Relaxed structures from a DFT study of the Al-terminated θ-CuAl2(110) / 3 atomic planes of N-terminated rock-salt TiN(111) / Al-terminated θ-CuAl2(110) junction

They can include metastable forms and reference structures, such as a clean host or a free molecule. Learned potentials proposed many of the starting structures, and made any amorphous part.

The stack (Al144Cu86N38Ti19), relaxed in r2SCAN under constraints:
287
Lattice="12.8327 0 0 -6.3203 11.2337 0 0 0 39" pbc="T T F"
Al 7.753 0.093 6.5
Al 3.183 1.698 6.5
Al -1.386 3.303 6.5
Al 6.877 4.908 6.5
Al 2.308 6.513 6.5
Al -2.262 8.117 6.5
Al 6.002 9.722 6.5
Cu 1.336 0.093 7.26
Cu 11.884 0.896 7.26
Cu 9.599 1.698 7.26
Cu 7.315 2.501 7.26
Cu 5.03 3.303 7.26
Cu 2.745 4.105 7.26
Cu 0.461 4.908 7.26
Cu -1.824 5.71 7.26
Cu 8.724 6.513 7.26
Cu 6.439 7.315 7.26
Cu 4.155 8.117 7.26
Cu 1.87 8.92 7.26
Cu -0.415 9.722 7.26
Cu -2.699 10.525 7.26
Al 5.468 0.896 8.019
Al 0.898 2.501 8.019
Al 9.162 4.105 8.019
Al 4.592 5.71 8.019
Al 0.023 7.315 8.019
Al -4.546 8.92 8.019
Al 3.717 10.525 8.019
Al 2.734 0.42 9.372
Al 8.202 1.372 9.372
Al 10.997 2.025 9.372
Al 3.632 2.977 9.372
Al 6.428 3.629 9.372
Al -0.937 4.581 9.372
Al 1.859 5.234 9.372
Al 7.326 6.186 9.372
Al -2.711 6.839 9.372
Al 2.757 7.791 9.372
Al 5.553 8.444 9.372
Al -1.813 9.396 9.372
Al 0.983 10.049 9.372
Al 6.451 11.001 9.372
Al 5.468 0.896 10.725
Al 0.898 2.501 10.725
Al 9.162 4.105 10.725
Al 4.592 5.71 10.725
Al 0.023 7.315 10.725
Al -4.546 8.92 10.725
Al 3.717 10.525 10.725
Cu 2.742 4.074 11.412
Cu 4.161 8.165 11.405
Cu 1.86 8.951 11.449
Cu -0.44 9.731 11.438
Cu 1.314 0.101 11.524
Cu 7.351 2.492 11.532
Cu 5.063 3.282 11.451
Cu 0.448 4.893 11.476
Cu -1.834 5.719 11.508
Cu 8.718 6.509 11.461
Cu 6.459 7.329 11.46
Cu -2.739 10.51 11.51
Cu 11.878 0.909 11.573
Cu 9.609 1.683 11.569
Al 2.324 6.514 12.041
Al 3.198 1.682 12.193
Al 7.744 0.1 12.265
Al -1.398 3.297 12.257
Al 6.9 4.888 12.272
Al -2.288 8.124 12.254
Al 5.992 9.751 12.266
Al 4.154 4.415 13.412
Al 5.024 7.1 13.408
Al 0.464 8.484 13.412
Al 1.296 3.615 13.517
Al 7.88 7.838 13.522
Al 3.225 9.385 13.521
Al -1.31 10.94 13.52
Al 5.916 2.184 13.648
Al 9.469 5.329 13.574
Al -0.543 5.684 13.658
Al 0.355 1.077 13.817
Al 8.638 2.749 13.805
Al -4.015 10.426 13.813
Al 10.481 0.665 13.916
Al 2.197 6.433 14.749
Al 7.787 0.022 14.942
Al 3.046 1.748 14.953
Al -1.467 3.3 14.979
Al -2.433 8.185 15.043
Al 5.851 9.846 14.994
Al 6.912 4.828 15.162
Cu -0.471 9.617 15.342
Cu 2.713 4.125 15.36
Cu 4.571 5.791 15.404
Cu 4.041 8.156 15.41
Cu 8.566 6.59 15.53
Cu -0.019 7.172 15.458
Cu 6.358 7.48 15.497
Cu 4.965 3.329 15.599
Cu 1.781 8.791 15.61
Cu -1.991 5.681 15.669
Cu 7.158 2.276 15.936
Cu -2.531 10.81 15.936
Cu 9.602 1.862 16.004
Cu 11.895 0.832 16.101
Cu 3.516 10.491 16.311
Al 9.019 4.345 17.09
Al 1.364 3.608 17.225
Al -0.251 11.118 17.155
Al 4.172 4.832 17.508
Al 7.257 8.586 17.456
Al 1.812 6.647 17.614
Al -3.217 7.145 17.593
Al 4.556 7.579 17.636
Al -0.455 8.176 17.556
N 9.715 2.667 17.922
N 4.365 0.208 17.953
N 6.929 1.346 17.977
N 12.172 0.663 18.067
N 1.964 2.084 18.195
N 2.382 4.934 18.236
N -0.187 3.845 18.329
N -2.71 5.472 18.271
N 0.306 9.699 18.322
N -4.666 9.991 18.33
N 3.118 10.609 18.281
N 4.725 3.306 18.401
N 7.561 4.411 18.376
N -2.087 8.278 18.517
N 5.629 8.816 18.503
N 5.079 6.09 18.685
N 0.298 6.817 18.722
N 8.01 7.323 18.68
N 2.922 7.705 18.728
Ti 10.361 1.021 18.774
Ti 2.689 0.272 18.898
Ti 7.936 2.638 18.957
Ti 5.259 1.598 19.097
Ti 0.246 2.016 19.092
Ti -1.878 3.942 19.205
Ti 6.503 10.418 19.276
Ti 1.509 10.874 19.329
Ti 3.04 3.278 19.46
Ti 8.501 5.61 19.598
Ti 3.781 9.354 19.628
Ti 5.719 4.47 19.725
Ti -1.22 9.75 19.655
Ti 0.66 5.037 19.757
Ti -1.49 6.936 19.873
Ti 6.335 7.341 19.936
Ti 3.647 6.411 20.136
Ti -3.935 8.63 20.062
N 11.328 2.168 20.231
Ti 1.227 7.968 20.197
N 8.709 1.252 20.268
N 0.862 0.693 20.443
N 3.577 1.642 20.366
N -2.916 10.231 20.444
N 5.952 0.145 20.486
N 6.578 2.889 20.564
N -1.025 5.139 20.63
N 4.96 10.55 20.606
N 2.141 9.613 20.673
N 1.472 3.505 20.765
N 9.262 4.052 20.777
N 4.031 4.609 20.759
N -3.166 6.928 20.826
N 6.912 5.697 20.859
N -0.588 8.341 20.879
N 7.22 8.857 20.921
N 1.838 6.348 21.116
N 4.657 7.699 21.097
Al 9.826 2.334 21.347
Al 12.061 0.813 21.414
Al 7.114 1.289 21.392
Al 4.312 0.291 21.463
Al 1.974 1.785 21.481
Al 7.562 4.101 21.735
Al -2.54 5.386 21.795
Al 5.586 9.183 21.825
Al 2.506 4.683 21.932
Cu 1.578 9.861 22.615
Cu -0.443 8.299 22.866
Cu 1.829 7.222 23.007
Cu 6.574 5.939 23.125
Cu 4.313 6.912 23.055
Cu -5.107 9.869 23.239
Cu 0.486 3.551 23.31
Cu 9.53 0.401 23.371
Cu 11.325 2.02 23.445
Cu 3.056 0.376 23.497
Cu 5.044 1.848 23.498
Cu 2.829 2.849 23.592
Cu 8.794 5.158 23.646
Cu 5.46 10.748 23.601
Cu 7.24 0.942 23.662
Al 4.724 4.408 23.878
Al -0.239 5.912 23.932
Al -0.951 10.544 23.945
Al 0.796 1.146 24.021
Al 3.578 9.156 23.997
Al 8.961 2.767 24.06
Al 8.285 7.549 24.088
Al 0.969 8.525 25.025
Al 2.855 6.475 25.206
Al -1.722 8.092 25.194
Al -0.917 3.456 25.342
Al 5.58 6.981 25.27
Al -3.624 9.998 25.268
Al 6.45 9.506 25.449
Al 10.992 0.721 25.539
Al 6.457 2.269 25.508
Al 1.859 3.993 25.483
Al 7.31 4.806 25.475
Al -2.69 5.593 25.529
Al 1.903 11.056 25.514
Al 3.592 1.554 25.574
Al 4.601 4.339 26.676
Al 0.045 5.935 26.687
Al 3.741 9.131 26.7
Al -0.8 10.739 26.707
Al 0.917 1.144 26.776
Al 9.155 2.74 26.844
Al 8.29 7.547 26.83
Cu 4.159 6.741 27.448
Cu 1.893 7.539 27.429
Cu -0.361 8.33 27.394
Cu 9.628 0.306 27.526
Cu 5.049 1.918 27.525
Cu 0.458 3.535 27.507
Cu -1.823 4.335 27.516
Cu 6.431 5.946 27.513
Cu -2.638 9.139 27.472
Cu -4.924 9.965 27.469
Cu 5.601 10.736 27.539
Cu 7.331 1.099 27.569
Cu 2.761 2.757 27.558
Cu 8.725 5.151 27.58
Al 3.204 0.321 28.26
Al 11.468 1.925 28.26
Al 6.898 3.53 28.26
Al 2.329 5.135 28.26
Al -2.241 6.74 28.26
Al 6.023 8.345 28.26
Al 1.453 9.95 28.26
Al 5.938 0.797 29.613
Al 8.734 1.449 29.613
Al 1.369 2.401 29.613
Al 4.164 3.054 29.613
Al 9.632 4.006 29.613
Al -0.405 4.659 29.613
Al 5.062 5.611 29.613
Al 7.858 6.264 29.613
Al 0.493 7.216 29.613
Al 3.289 7.869 29.613
Al -4.076 8.821 29.613
Al -1.28 9.474 29.613
Al 4.187 10.426 29.613
Al -5.85 11.078 29.613
Al 3.204 0.321 30.966
Al 11.468 1.925 30.966
Al 6.898 3.53 30.966
Al 2.329 5.135 30.966
Al -2.241 6.74 30.966
Al 6.023 8.345 30.966
Al 1.453 9.95 30.966
Cu 9.621 0.321 31.726
Cu 7.336 1.123 31.726
Cu 5.051 1.925 31.726
Cu 2.767 2.728 31.726
Cu 0.482 3.53 31.726
Cu -1.803 4.333 31.726
Cu 8.745 5.135 31.726
Cu 6.46 5.937 31.726
Cu 4.176 6.74 31.726
Cu 1.891 7.542 31.726
Cu -0.394 8.345 31.726
Cu -2.678 9.147 31.726
Cu -4.963 9.95 31.726
Cu 5.585 10.752 31.726
Al 0.92 1.123 32.485
Al 9.183 2.728 32.485
Al 4.613 4.333 32.485
Al 0.044 5.937 32.485
Al 8.307 7.542 32.485
Al 3.738 9.147 32.485
Al -0.831 10.752 32.485

The stack (Al144Cu86N38Ti19), relaxed in r2SCAN under constraints:
287
Lattice="12.8327 0 0 -6.3203 11.2337 0 0 0 39" pbc="T T F"
Al 0.493 1.528 6.5
Al 8.756 3.133 6.5
Al 4.186 4.738 6.5
Al -0.383 6.343 6.5
Al 7.88 7.948 6.5
Al 3.311 9.553 6.5
Al -1.258 11.157 6.5
Cu 9.194 0.726 7.26
Cu 6.909 1.528 7.26
Cu 4.624 2.331 7.26
Cu 2.339 3.133 7.26
Cu 0.055 3.936 7.26
Cu -2.23 4.738 7.26
Cu 8.318 5.541 7.26
Cu 6.033 6.343 7.26
Cu 3.749 7.145 7.26
Cu 1.464 7.948 7.26
Cu -0.821 8.75 7.26
Cu -3.105 9.553 7.26
Cu -5.39 10.355 7.26
Cu 5.158 11.157 7.26
Al 2.777 0.726 8.019
Al 11.04 2.331 8.019
Al 6.471 3.936 8.019
Al 1.902 5.541 8.019
Al -2.668 7.145 8.019
Al 5.596 8.75 8.019
Al 1.026 10.355 8.019
Al 0.043 0.25 9.372
Al 5.511 1.202 9.372
Al 8.307 1.855 9.372
Al 0.942 2.807 9.372
Al 3.737 3.46 9.372
Al 9.205 4.412 9.372
Al -0.832 5.064 9.372
Al 4.635 6.017 9.372
Al 7.431 6.669 9.372
Al 0.066 7.621 9.372
Al 2.862 8.274 9.372
Al -4.503 9.226 9.372
Al -1.708 9.879 9.372
Al 3.76 10.831 9.372
Al 2.777 0.726 10.725
Al 11.04 2.331 10.725
Al 6.471 3.936 10.725
Al 1.902 5.541 10.725
Al -2.668 7.145 10.725
Al 5.596 8.75 10.725
Al 1.026 10.355 10.725
Cu 2.331 3.105 11.419
Cu -2.233 4.767 11.424
Cu 3.73 7.163 11.405
Cu 9.232 0.742 11.508
Cu 6.922 1.514 11.45
Cu 4.621 2.31 11.464
Cu 0.052 3.928 11.462
Cu 8.295 5.547 11.481
Cu 6.015 6.351 11.467
Cu 1.436 7.956 11.465
Cu -0.835 8.751 11.531
Cu 5.199 11.15 11.518
Cu -3.103 9.552 11.556
Cu -5.358 10.336 11.584
Al 4.156 4.748 12.123
Al 8.756 3.151 12.208
Al 3.294 9.557 12.152
Al 0.522 1.51 12.28
Al -0.391 6.351 12.309
Al 7.88 7.95 12.303
Al -1.257 11.141 12.29
Al 5.986 2.749 13.435
Al -1.397 3.589 13.423
Al 7.788 0.277 13.528
Al 3.199 1.85 13.507
Al 1.466 4.274 13.481
Al -3.121 6.007 13.496
Al 2.317 6.813 13.503
Al 5.135 7.613 13.462
Al 6.926 5.49 13.635
Al 10.549 0.805 13.706
Al 0.587 8.994 13.701
Al -2.132 8.497 13.771
Al 6.117 10.123 13.799
Al -4.021 10.534 13.959
Al 4.015 4.811 14.902
Al 3.285 9.57 14.896
Al 0.456 1.354 15.039
Al 8.674 3.176 14.964
Al -1.404 11.171 14.986
Al -0.264 6.419 15.111
Al 7.545 7.949 15.069
Cu 6.81 1.544 15.356
Cu 2.288 3.04 15.376
Cu -2.159 4.878 15.408
Cu 3.786 7.181 15.355
Cu 10.935 2.391 15.499
Cu 0.064 3.873 15.507
Cu 6.354 4.048 15.518
Cu 4.561 2.428 15.608
Cu 9.076 0.661 15.724
Cu 8.337 5.591 15.651
Cu 1.573 7.932 15.817
Cu -0.667 8.928 15.936
Cu -3.159 9.23 15.975
Cu -5.424 10.329 16.134
Cu 2.908 0.667 16.352
Al -2.409 6.672 17.105
Al 0.621 11.158 17.101
Al 5.315 7.414 17.188
Al 2.511 6.13 17.308
Al -0.61 2.337 17.538
Al 7.083 2.873 17.53
Al 9.891 3.836 17.519
Al 4.83 4.364 17.641
Al 2.147 3.327 17.653
N -3.104 8.351 17.859
N -0.313 9.705 17.907
N 2.253 10.851 18.013
N -5.567 10.361 18.122
N 4.265 6.085 18.187
N 1.91 7.708 18.223
N 4.683 8.937 18.172
N 3.474 0.415 18.294
N 6.32 1.331 18.28
N 9.354 5.516 18.267
N -0.924 6.609 18.339
N 6.832 7.159 18.346
N 11.296 1.014 18.489
N 1.01 2.159 18.534
N 8.725 2.74 18.476
N 1.588 4.903 18.534
N -1.359 3.676 18.658
N 6.344 4.201 18.74
N 3.745 3.282 18.757
Ti -3.743 9.983 18.761
Ti -1.307 8.406 18.893
Ti 3.92 10.697 18.914
Ti 6.36 8.964 19.129
Ti 1.364 9.386 19.059
Ti 8.516 7.059 19.207
Ti 5.132 0.152 19.272
Ti 0.127 0.553 19.367
Ti 3.556 7.673 19.383
Ti 0.835 6.515 19.489
Ti 7.864 1.241 19.607
Ti -1.886 5.357 19.593
Ti 2.859 1.643 19.702
Ti 8.143 4.065 19.846
Ti 5.987 5.97 19.768
Ti 0.306 3.644 19.918
Ti 10.584 2.333 20.063
Ti 2.977 4.624 20.083
Ti 5.413 3.046 20.215
N -4.675 8.828 20.234
N -2.075 9.747 20.218
N 3.029 9.353 20.319
N 0.081 8.127 20.443
N 0.66 10.87 20.442
N 9.527 0.782 20.488
N 5.778 10.289 20.499
N 7.67 5.87 20.629
N 2.594 6.42 20.638
N 1.671 0.463 20.695
N 4.517 1.38 20.68
N 5.149 7.513 20.709
N 9.819 4.092 20.804
N -0.24 5.322 20.754
N -2.597 6.944 20.789
N 7.238 2.668 20.853
N -0.583 2.178 20.966
N 1.984 3.325 21.069
N 4.775 4.679 21.116
Al -3.161 8.665 21.334
Al -0.479 9.703 21.323
Al -5.413 10.156 21.445
Al 2.28 10.693 21.438
Al 4.612 9.193 21.457
Al -0.842 6.9 21.667
Al 9.187 5.615 21.788
Al 1.052 1.871 21.874
Al 4.08 6.358 21.871
Cu 5.083 1.131 22.622
Cu 7.095 2.702 22.841
Cu 4.83 3.801 23
Cu 2.338 4.103 23.039
Cu 11.749 1.139 23.246
Cu 0.097 5.099 23.157
Cu 6.168 7.44 23.323
Cu -2.889 10.604 23.367
Cu -4.681 8.983 23.457
Cu 1.609 9.158 23.469
Cu 3.571 10.639 23.475
Cu 1.182 0.253 23.619
Cu -2.116 5.851 23.62
Cu 3.831 8.153 23.568
Cu -0.614 9.996 23.601
Al 7.54 0.445 23.937
Al 6.962 5.082 23.905
Al 1.935 6.613 23.865
Al 3.075 1.86 23.989
Al 5.831 9.855 24.01
Al -1.616 3.462 24.079
Al -2.339 8.223 24.071
Al 5.692 2.497 25.016
Al 8.387 2.908 25.176
Al 3.802 4.533 25.204
Al 10.277 0.994 25.267
Al 1.084 4.037 25.274
Al 7.578 7.541 25.34
Al 0.204 1.52 25.446
Al 9.369 5.417 25.513
Al -0.646 6.218 25.472
Al 4.792 7.023 25.479
Al 0.205 8.757 25.493
Al -4.315 10.281 25.54
Al -1.529 11.182 25.47
Al 3.069 9.442 25.552
Al 7.47 0.286 26.696
Al 2.928 1.889 26.685
Al 6.623 5.081 26.671
Al 2.062 6.679 26.666
Al -1.623 3.473 26.823
Al 5.748 9.879 26.766
Al -2.485 8.282 26.851
Cu 7.029 2.694 27.39
Cu 4.774 3.479 27.419
Cu 2.506 4.279 27.444
Cu 1.069 0.283 27.524
Cu 11.592 1.055 27.466
Cu 9.305 1.88 27.457
Cu 0.235 5.075 27.509
Cu 8.489 6.68 27.508
Cu 6.208 7.483 27.494
Cu 1.619 9.102 27.513
Cu -2.95 10.72 27.511
Cu -2.059 5.868 27.57
Cu 3.904 8.263 27.551
Cu -0.66 9.925 27.556
Al 5.214 1.07 28.25
Al 0.645 2.675 28.25
Al 8.908 4.28 28.25
Al 4.339 5.885 28.25
Al -0.231 7.489 28.25
Al -4.8 9.094 28.25
Al 3.463 10.699 28.25
Al 2.48 0.594 29.603
Al 7.948 1.546 29.603
Al 10.744 2.199 29.603
Al 3.379 3.151 29.603
Al 6.174 3.804 29.603
Al -1.191 4.756 29.603
Al 1.605 5.409 29.603
Al 7.072 6.361 29.603
Al -2.964 7.013 29.603
Al 2.503 7.965 29.603
Al 5.299 8.618 29.603
Al -2.066 9.57 29.603
Al 0.729 10.223 29.603
Al 6.197 11.175 29.603
Al 5.214 1.07 30.956
Al 0.645 2.675 30.956
Al 8.908 4.28 30.956
Al 4.339 5.885 30.956
Al -0.231 7.489 30.956
Al -4.8 9.094 30.956
Al 3.463 10.699 30.956
Cu 1.083 0.268 31.715
Cu 11.63 1.07 31.715
Cu 9.346 1.873 31.715
Cu 7.061 2.675 31.715
Cu 4.776 3.477 31.715
Cu 2.492 4.28 31.715
Cu 0.207 5.082 31.715
Cu -2.078 5.885 31.715
Cu 8.47 6.687 31.715
Cu 6.186 7.489 31.715
Cu 3.901 8.292 31.715
Cu 1.616 9.094 31.715
Cu -0.668 9.897 31.715
Cu -2.953 10.699 31.715
Al 7.499 0.268 32.475
Al 2.929 1.873 32.475
Al -1.64 3.477 32.475
Al 6.623 5.082 32.475
Al 2.054 6.687 32.475
Al -2.515 8.292 32.475
Al 5.748 9.897 32.475

The stack (Al144Cu86N38Ti19), relaxed in r2SCAN under constraints:
287
Lattice="12.8327 0 0 -6.3203 11.2337 0 0 0 39" pbc="T T F"
Al 7.814 0.327 6.5
Al 3.245 1.932 6.5
Al -1.324 3.537 6.5
Al 6.939 5.142 6.5
Al 2.37 6.746 6.5
Al -2.2 8.351 6.5
Al 6.064 9.956 6.5
Cu 1.398 0.327 7.26
Cu 11.946 1.13 7.26
Cu 9.661 1.932 7.26
Cu 7.377 2.734 7.26
Cu 5.092 3.537 7.26
Cu 2.807 4.339 7.26
Cu 0.523 5.142 7.26
Cu -1.762 5.944 7.26
Cu 8.786 6.746 7.26
Cu 6.501 7.549 7.26
Cu 4.217 8.351 7.26
Cu 1.932 9.154 7.26
Cu -0.353 9.956 7.26
Cu -2.637 10.758 7.26
Al 5.53 1.13 8.019
Al 0.96 2.734 8.019
Al 9.224 4.339 8.019
Al 4.654 5.944 8.019
Al 0.085 7.549 8.019
Al -4.484 9.154 8.019
Al 3.779 10.758 8.019
Al 0 0.001 9.372
Al 2.796 0.653 9.372
Al 8.264 1.606 9.372
Al 11.059 2.258 9.372
Al 3.694 3.21 9.372
Al 6.49 3.863 9.372
Al -0.875 4.815 9.372
Al 1.921 5.468 9.372
Al 7.388 6.42 9.372
Al -2.649 7.073 9.372
Al 2.819 8.025 9.372
Al 5.614 8.678 9.372
Al -1.751 9.63 9.372
Al 1.045 10.282 9.372
Al 5.53 1.13 10.725
Al 0.96 2.734 10.725
Al 9.224 4.339 10.725
Al 4.654 5.944 10.725
Al 0.085 7.549 10.725
Al -4.484 9.154 10.725
Al 3.779 10.758 10.725
Cu 2.809 4.306 11.431
Cu 8.779 6.744 11.439
Cu 6.507 7.551 11.437
Cu 4.218 8.416 11.427
Cu 1.928 9.197 11.45
Cu -0.378 9.959 11.427
Cu 7.411 2.723 11.521
Cu 5.119 3.512 11.461
Cu 0.518 5.129 11.47
Cu -1.763 5.958 11.5
Cu -2.675 10.754 11.488
Cu 1.369 0.331 11.559
Cu 11.936 1.121 11.595
Cu 9.676 1.918 11.566
Al 2.39 6.76 12.011
Al 7.821 0.33 12.231
Al -1.339 3.536 12.23
Al -2.234 8.363 12.239
Al 3.259 1.915 12.256
Al 6.974 5.117 12.278
Al 6.04 9.962 12.324
Al 4.23 4.681 13.427
Al 5.078 7.387 13.423
Al 0.533 8.743 13.408
Al 1.309 3.8 13.483
Al 9.553 5.56 13.532
Al 7.896 8.007 13.498
Al -1.24 11.202 13.482
Al 5.964 2.454 13.65
Al -0.468 5.92 13.65
Al 3.266 9.518 13.662
Al -3.944 10.537 13.737
Al 8.672 3.012 13.774
Al 10.467 0.88 13.894
Al 0.384 1.247 13.871
Al 2.214 6.756 14.7
Al 7.733 0.263 14.88
Al -1.407 3.527 14.949
Al -2.423 8.372 15.003
Al 5.745 9.993 15.045
Al 2.878 2.02 15.06
Al 6.827 5.074 15.123
Cu 2.691 4.435 15.311
Cu -0.494 9.853 15.306
Cu 4.487 6.147 15.38
Cu 0.008 7.431 15.439
Cu 8.578 6.747 15.468
Cu 6.343 7.658 15.461
Cu 4.908 3.538 15.618
Cu -1.944 5.903 15.646
Cu 1.831 9.038 15.622
Cu 7.149 2.524 15.908
Cu -2.535 11.05 15.883
Cu 1.349 0.043 15.98
Cu 9.609 2.169 15.961
Cu 11.877 1.091 16.05
Cu 3.475 10.814 16.199
Al 8.988 4.632 17.02
Al 6.055 0.181 17.082
Al 1.299 3.913 17.16
Al 7.211 8.874 17.323
Al 4.104 5.137 17.437
Al 4.568 7.821 17.406
Al 1.749 6.917 17.521
Al -3.25 7.431 17.517
Al -0.506 8.464 17.496
N 4.363 0.488 17.897
N 6.9 1.648 17.912
N 9.681 2.966 17.869
N -4.781 10.459 17.915
N 12.116 1 18.009
N 1.912 2.39 18.111
N 2.323 5.226 18.182
N -2.746 5.769 18.218
N 3.054 10.923 18.152
N 4.677 3.6 18.304
N -0.234 4.149 18.279
N 7.52 4.715 18.3
N 5.576 9.111 18.345
N 0.267 9.985 18.253
N 2.915 7.997 18.522
N -2.14 8.564 18.462
N 5.057 6.384 18.591
N 7.996 7.664 18.592
Ti 2.64 0.586 18.744
Ti 10.328 1.308 18.722
N 0.246 7.11 18.66
Ti 7.902 2.935 18.897
Ti 5.223 1.901 19.035
Ti 0.194 2.324 19.044
Ti -1.928 4.238 19.151
Ti 6.459 10.703 19.169
Ti 1.473 11.171 19.258
Ti 3.002 3.573 19.392
Ti 3.75 9.63 19.43
Ti 8.451 5.889 19.511
Ti 5.676 4.776 19.633
Ti -1.279 10.062 19.552
Ti 0.624 5.33 19.706
Ti -1.506 7.225 19.814
Ti 6.282 7.639 19.805
Ti 3.598 6.716 19.994
Ti -3.932 8.84 20.035
Ti 1.17 8.281 20.11
N 8.657 1.542 20.206
N 11.285 2.468 20.183
N 3.533 1.936 20.279
N -3.002 10.522 20.302
N 5.894 0.433 20.418
N 0.822 0.974 20.352
N 4.897 10.864 20.431
N 6.527 3.185 20.488
N 2.129 9.895 20.55
N -1.07 5.44 20.586
N 1.435 3.799 20.713
N 9.207 4.348 20.687
N 3.991 4.921 20.659
N 7.155 9.194 20.742
N 6.867 6.007 20.766
N -3.208 7.23 20.799
N -0.627 8.646 20.807
N 1.805 6.658 21.011
N 4.608 8.006 20.953
Al 12.013 1.081 21.325
Al 7.052 1.584 21.325
Al 9.772 2.628 21.284
Al 4.23 0.56 21.365
Al 1.931 2.065 21.4
Al 7.505 4.404 21.655
Al -2.592 5.663 21.736
Al 5.526 9.498 21.678
Al 2.488 5.007 21.855
Cu 1.57 10.157 22.488
Cu -0.457 8.602 22.789
Cu 4.282 7.213 22.94
Cu 1.819 7.547 22.904
Cu 6.536 6.251 23.027
Cu 0.464 3.842 23.205
Cu -5.147 10.172 23.153
Cu 9.5 0.699 23.28
Cu 3.013 0.68 23.408
Cu 5.019 2.142 23.407
Cu 11.294 2.319 23.358
Cu 2.811 3.15 23.506
Cu 5.424 11.034 23.485
Cu 7.202 1.208 23.588
Cu 8.738 5.443 23.565
Al 4.704 4.709 23.78
Al -1.012 10.836 23.848
Al 0.754 1.442 23.938
Al -0.142 6.213 23.888
Al 3.547 9.453 23.892
Al 8.924 3.054 23.978
Al 8.249 7.845 23.994
Al 0.949 8.85 24.938
Al 2.816 6.779 25.108
Al -1.74 8.385 25.105
Al -0.936 3.752 25.248
Al 5.543 7.288 25.169
Al -3.655 10.288 25.173
Al 8.216 0.134 25.439
Al 10.979 1.008 25.443
Al 6.428 2.568 25.419
Al 1.827 4.295 25.389
Al 7.27 5.108 25.395
Al -2.707 5.892 25.414
Al 6.413 9.818 25.359
Al 3.567 1.849 25.486
Al 4.573 4.645 26.577
Al 0.02 6.242 26.623
Al 3.713 9.436 26.605
Al -0.821 11.048 26.612
Al 0.888 1.451 26.687
Al 8.264 7.852 26.734
Al 9.131 3.044 26.755
Cu 4.129 7.046 27.349
Cu 1.867 7.849 27.343
Cu -0.388 8.642 27.305
Cu 9.607 0.614 27.439
Cu 5.022 2.224 27.436
Cu 0.431 3.84 27.419
Cu -1.85 4.641 27.417
Cu 6.402 6.255 27.424
Cu -2.665 9.446 27.38
Cu -4.95 10.272 27.375
Cu 7.307 1.407 27.481
Cu 2.735 3.064 27.463
Cu 8.699 5.461 27.485
Cu 5.576 11.041 27.453
Al 3.178 0.628 28.169
Al 11.441 2.233 28.169
Al 6.872 3.838 28.169
Al 2.302 5.442 28.169
Al -2.267 7.047 28.169
Al 5.996 8.652 28.169
Al 1.427 10.257 28.169
Al 0.444 0.152 29.522
Al 5.911 1.104 29.522
Al 8.707 1.757 29.522
Al 1.342 2.709 29.522
Al 4.138 3.362 29.522
Al 9.605 4.314 29.522
Al -0.432 4.966 29.522
Al 5.036 5.918 29.522
Al 7.832 6.571 29.522
Al 0.467 7.523 29.522
Al 3.262 8.176 29.522
Al -4.103 9.128 29.522
Al -1.307 9.781 29.522
Al 4.16 10.733 29.522
Al 3.178 0.628 30.875
Al 11.441 2.233 30.875
Al 6.872 3.838 30.875
Al 2.302 5.442 30.875
Al -2.267 7.047 30.875
Al 5.996 8.652 30.875
Al 1.427 10.257 30.875
Cu 9.594 0.628 31.635
Cu 7.309 1.43 31.635
Cu 5.025 2.233 31.635
Cu 2.74 3.035 31.635
Cu 0.455 3.838 31.635
Cu -1.829 4.64 31.635
Cu 8.719 5.442 31.635
Cu 6.434 6.245 31.635
Cu 4.149 7.047 31.635
Cu 1.864 7.85 31.635
Cu -0.42 8.652 31.635
Cu -2.705 9.454 31.635
Cu -4.99 10.257 31.635
Cu 5.558 11.059 31.635
Al 0.893 1.43 32.394
Al 9.156 3.035 32.394
Al 4.587 4.64 32.394
Al 0.018 6.245 32.394
Al 8.281 7.85 32.394
Al 3.711 9.454 32.394
Al -0.858 11.059 32.394
